| formula | case | theory | remark | binding energy (positive if bound) relative to interstitial F 4.7 Å into the amorphous SiO2 (Fermi level at the VBM of monoclinic HfO2) [eV] | binding energy (positive if bound) relative to interstitial F 4.7 Å into the amorphous SiO2 (Fermi level at mid-gap of monoclinic HfO2) [eV] |
|---|---|---|---|---|---|
| near-interface V_O–F defect in the m-HfO₂(001)/a-SiO₂ stack | 6.2 Å into the amorphous SiO2 from interface 1 | DFT-HSE06 | one site in one model; includes a wider rearrangement of the stack; not checked against measurements | 1.15 | 1.15 |